First-principles data

| compound | space group | case | functional | mean strain normal to the load axis [%] |
|---|---|---|---|---|
| w-boron nitride | - | -2.4% [11-20] uniaxial strain | GGA-PBE | 0.220 |
| Cu₂AgNi | No. 119 | -1.2% [110] uniaxial strain | r²SCAN | 0.425 |
| wurtzite AlP | P63mc | -2% uniaxial strain along [1-100] | GGA-PBEsol | 0.534 |
| WC-type tantalum mononitride | - | +1.6% [1-100] uniaxial strain | GGA-PBEsol | -0.327 |
| Li4AgInSn2 | R-3m | +0.75% uniaxial strain along [11-20] | GGA-PBE | -0.204 |
| MnNaSb | No. 129 | +1% [110] uniaxial strain | GGA-PBEsol | -0.258 |
| Al₂AsSb | No. 156 | +2% [1-100] uniaxial strain | LDA | -0.492 |
| MgSnAs2 | R3m | +3% uniaxial strain along [0001] | GGA-PBE | -0.550 |
| Co6PtNi | P-6m2 | -0.8% uniaxial strain along [0001] | GGA-PBEsol | 0.202 |
| 8H-silicon carbide | No. 186 | -1% [1-100] uniaxial strain | GGA-PBE | 0.146 |
| Sn₆SiO₈ | No. 186 | +0.5% [0001] uniaxial strain | GGA-PBE | -0.087 |
| AgCuBr₂ | No. 160 | -3% [0001] uniaxial strain | GGA-PBEsol | 1.372 |
| SnSSe | R3m | +0.8% uniaxial strain along [1-100] | GGA-PBEsol | -0.182 |
| Mo₃WHf₂N₆ | No. 156 | -0.8% [0001] uniaxial strain | r²SCAN | 0.267 |
| SnSi₅C₆ | No. 156 | +3% [11-20] uniaxial strain | LDA | -0.504 |
| Ni₃Co₂Si₁₀ | No. 166 | +1% [0001] uniaxial strain | GGA-PBEsol | -0.239 |